## K2CrOCl5 [Cm, no. 8]
PET-OMat-S (machine-learned potential) results
remark: without LO-TO splitting
top optical phonon: 806 cm-1

## ordered Cd0.5Zn0.5O [P-4m2, no. 115], at the lattice parameters of MgZnO2
r2SCAN+rVV10 results
theoretical smallest direct gap: 0.369 eV

## TaTi2SiC4 [P3m1]
HSEsol results
density of states within about 0.2 eV of the Fermi level: 0.204 states/eV per atom
shear modulus (Hill average): 69.90 GPa
Young's modulus (Hill average): 188.3 GPa
elastic constant C11: 331.3 GPa
elastic constant C12: 141.8 GPa
elastic constant C13: 144.5 GPa

## MgCdSnSe2S [Cm, no. 8]
HSE06 results
volume: 23 Å³/atom

## TaW4Ru [P-3m1, no. 164]
MACE-MPA-0 (machine-learned potential) results
bulk modulus: 300 GPa

## Ga4SiGeSe2 [I-4, no. 82]
r²SCAN results
mean electron mass: 0.08 m_e

## MgCu2Ga [P4/mmm, no. 123]
PBEsol results
lowest optical phonon at the zone centre (negative if imaginary): 87.99 cm⁻¹

## Co2FeAl [P4/mmm]
PET-OMat-S (machine-learned potential) results
shear modulus (Hill average): 99.04 GPa
Young's modulus (Hill average): 251.6 GPa
elastic constant C11: 336.5 GPa
elastic constant C12: 72.23 GPa
elastic constant C13: 139.3 GPa
elastic constant C33: 266.2 GPa